Compound, Symmetry, Case, Method, Remark, Result
Hf4Fe4Cu2Rh2AlIn3, Fmm2, +1% biaxial strain in the (001) plane, r2SCAN, doubtful, magnetization M 0.20 μB/atom
ScAg2O4, I41/a, -, MACE-MPA-0 (machine-learned potential), -, shear modulus (VRH average) 49.65 GPa; VRH Young's modulus 133.5 GPa; elastic stiffness constant C11 233.3 GPa; elastic stiffness constant C12 114.5 GPa; elastic stiffness constant C13 88.91 GPa; elastic stiffness constant C33 234.5 GPa